| Crystal | Space group | System | Functional | Result |
|---|---|---|---|---|
| Ti6In2O | P4/mmm | - | LDA | electronic DOS in a window of about ±0.2 eV centered on the Fermi energy 1.228 states/eV per atom |
| ordered TaW₀.₅Mo₀.₅P₂ | Pmm2, #25 | - | r2SCAN+rVV10 | electronic DOS in a window of about ±0.2 eV centered on the Fermi energy 0.371 states/eV per atom |
| NiCdGa intermetallic | Amm2, #38 | - | r2SCAN+rVV10 | electronic DOS in a window of about ±0.2 eV centered on the Fermi energy 0.419 states/eV per atom |
| Hf₂Ti₃Ir intermetallic | R3̄m, #166 | - | LDA (VWN) | electronic DOS in a window of about ±0.2 eV centered on the Fermi energy 1.262 states/eV per atom |
| Ba2Ag3P | Pmm2 | - | HSE06 | electronic DOS in a window of about ±0.2 eV centered on the Fermi energy 0.369 states/eV per atom |
| Sc₂CuGa intermetallic | P4/mmm, #123 | - | PBEsol | electronic DOS in a window of about ±0.2 eV centered on the Fermi energy 0.882 states/eV per atom; arithmetic mean of the Voigt and Reuss shear moduli 45.99 GPa; Young's modulus (Voigt–Reuss–Hill average) 118.4 GPa; stiffness matrix element C11 171.6 GPa; stiffness matrix element C12 29.64 GPa; stiffness matrix element C13 76.61 GPa |
| Ta2WSiC4 | P3m1 | -1.6% biaxial strain in the (0001) plane | HSE06 | electronic DOS in a window of about ±0.2 eV centered on the Fermi energy 0.346 states/eV per atom; total energy per atom referenced to zero strain 7.360 meV atom⁻¹; mean in-plane normal stress in the tension-positive convention -6.086 GPa |
| NiSiP₂ | P4̄m2, #115 | - | r2SCAN | electronic DOS in a window of about ±0.2 eV centered on the Fermi energy 0.394 states/eV per atom; average band velocity magnitude at EF 5.241 10⁵ m/s; ħω_p (directional average) 4.339 eV; unscreened plasma energy in the basal plane 4.612 eV; intraband plasma energy for polarisation parallel to the c axis 3.733 eV; direction-averaged ρλ 14.98 10⁻¹⁶ Ω m² |